DFT results

Measurements on Ca on Si find a Schottky barrier for electrons of 0.4 eV (300 K, n-type, highest reported value).
Task: estimate the r²SCAN with HSE06 band edges result for Ca on Si(110).
Answer: electron barrier height 0.57 eV and hole barrier height 0.55 eV

Task: estimate the DFT (r2SCAN) result for Pd substituting for Co at the type-B CoSi2(111)/Si(111) interface (impurity sheet density 1.95×10¹⁴ cm⁻²) (remark: the contact is strongly strained; an idealized interface; this method failed its lab check).
Answer: ΔE (main interface site → interstitial site in Si interior) 1.09 eV, energy difference ΔE for Si-site substitution in the first Si atomic layer, measured from the main interface site 0.10 eV, substitutional impurity energy on the cobalt site in the second atomic plane of CoSi2, referenced to the principal interface site 0.00 eV and energy at the Co site in bulk CoSi2 relative to the main interface site -0.56 eV

Q: What does r²SCAN+rVV10 give for the Ni(111) (Fm-3m)/ThNi2(0001) (P6/mmm) interface?
A: The ideal work of separation (W_sep) is 4.12 J/m², the shortest interatomic distance across the interface is 2.40 angstrom and the contact potential difference Φ(film) − Φ(substrate) is 0.37 eV.

Q: What does r²SCAN+rVV10 with HSE06 band edges give for WTeSe on MoTeSe (remark: this method failed a lab check: barrier for holes)?
A: The barrier height for holes going from the bottom layer to the top layer is -0.338 eV.